Simulation summary

HSE06 predicts that potassium incorporated on the aluminum sublattice in tetragonal GaAlSb2 in P-4m2 (alloy with an ordered atomic arrangement) has a distance between K and its nearest neighbor Sb in the 0 charge state of 3.03 Å, a displacement of K from the lattice site in charge state 0 of 1.15 Å, a distance between K and its nearest neighbor Sb in the -1 charge state of 3.00 Å, a displacement of K from the lattice site in charge state -1 of 1.13 Å, a distance between K and its nearest neighbor Sb in the -2 charge state of 3.08 Å and a displacement of K from the lattice site in charge state -2 of 1.21 Å.
HSE06 gives potassium incorporated on the aluminum sublattice in zinc-blende aluminium antimonide a distance between K and its nearest neighbor Sb in the 0 charge state of 3.14 Å, a displacement of K from the lattice site in charge state 0 of 1.45 Å, a distance between K and its nearest neighbor Sb in the -1 charge state of 3.04 Å, a displacement of K from the lattice site in charge state -1 of 1.36 Å, a distance between K and its nearest neighbor Sb in the -2 charge state of 3.01 Å and a displacement of K from the lattice site in charge state -2 of 1.21 Å.